clean Cu(111), ordered monolayer of the phosphonic acid C11H26NO3P (R-PO(OH)2 → RPO3H* + ½ H2, R = 11-aminoundecyl), Γ = 4.55 molecules nm⁻², 1/cell by rev-vdW-DF2 (remark: this kind of calculation missed its lab check; such tilts were far too large) → off-normal tilt of the molecular chains 41 deg
bare W(110), ordered monolayer of the phosphonic acid C4H11O3P (R-PO(OH)2 → RPO3* + H2, R = butyl), 4.72 molecules per nm², 1 per cell by rev-vdW-DF2 (remark: this kind of calculation missed its lab check; such tilts were far too large) → off-normal tilt of the molecular chains 40 deg